Calculated properties

* NiAl2 in P21/m: DFT (PBEsol) DOS within ~0.2 eV of EF 0.461 states/eV per atom, directionally averaged bare plasma frequency 4.788 eV, direction-averaged resistivity scaling figure of merit (ρ0λ) 11.87 10⁻¹⁶ Ω m²
* GeSiC2 in P-6m2: rev-vdW-DF2 V/N 15 Å³/atom
* Li₂CdI₄ (lithium cadmium iodide) in P4̄2m, ε_biax = +1.2% in the (001) plane: r²SCAN+D3(BJ)-ATM lowest q = 0 optical phonon frequency ν_opt (minus sign if imaginary) 39.80 1/cm, mean electronic dielectric constant ε∞ 3.532, long-wavelength index of refraction (isotropic average) 1.879, ne − no -0.005
* Pb2HgSeTe2 in Imm2: DFT (PBEsol) DOS within ~0.2 eV of EF 0.330 states/eV per atom